DFT results

According to r²SCAN, the 197Au Mössbauer spectrum of CuAuZnAl in F-43m has an electric quadrupole splitting at the gold nucleus of 0.00 mm/s.